Simulation summary

r²SCAN on HSE06 geometries run on h-BN (P63/mmc), B on N's site next to Mg on B's site, at the measured lattice, charge +2, spin 1/2, about Cs symmetry, nucleus: B with 3 N at 1.53 to 1.62 Å, part of the defect and with the most spin (remark: the sign means little, as η is near 1) finished: ¹¹B nuclear quadrupole coupling eQV_zz/h = -0.69 MHz